[HSE06+SOC] CuGaTe2 (copper gallium telluride) in P3m1, #156: undoped conductivity over relaxation time (300 K) = 5.5 ×10¹⁸ per Ω m s, undoped conductivity over relaxation time (600 K) = 8.9 ×10¹⁸ per Ω m s, undoped conductivity over relaxation time (900 K) = 13 ×10¹⁸ per Ω m s
[HSE06+SOC] Zn3Sb4O6F6 in I-43m, holes: Seebeck coefficient at 900 K (doping 1e+18 per cm³) = 827 μV/K, Seebeck coefficient at 900 K (doping 1e+19 per cm³) = 629 μV/K, Seebeck coefficient at 900 K (doping 1e+20 per cm³) = 430 μV/K, Seebeck coefficient at 900 K (doping 1e+21 per cm³) = 231 μV/K
[DFT-r2SCAN] Sc2NiIr3 in R-3m, 193Ir Mössbauer spectrum: quadrupole splitting (Ir) = -4.03 mm/s, field gradient Vzz (Ir) = -24.8 ×10²¹ V/m², field gradient's asymmetry (Ir) = 0.57
[DFT-r2SCAN] CaOsF6 in R-3, #148: quadrupole coupling size (Os) = 920 MHz, highest NQR line (Os) = 466 MHz
[r2SCAN+U] Li3Ni2OsO6 in C2/m: field gradient Vzz (Os) = -3.81 ×10²¹ V/m², field gradient's asymmetry (Os) = 0.88
[r2SCAN+SOC] V5Co in Cmmm, #65: magnetic anisotropy constant = 0.029 MJ/m³, magnetic anisotropy energy = 0.014 meV per magnetic atom
[DFT-r2SCAN] Nb2AuSn in P4/mmm, #123: field gradient Vzz (Au) = -26.7 ×10²¹ V/m², field gradient's asymmetry (Au) = 0.00
[r2SCAN+SOC] ScHfCo2 in P4/mmm, #123: orbital moments (spins along c, Sc) = -0.015 μB, orbital moments (spins along a, Sc) = -0.009 μB, orbital moments (spins along a, Hf) = -0.020 μB